Calculated properties

At the r2SCAN meta-GGA level, RbK2GdV2O8 (space group P-3m1, #164) shows a hole effective mass mh* in the (001) plane of 5.4 m₀ and a mh* along c of 4.4 m₀.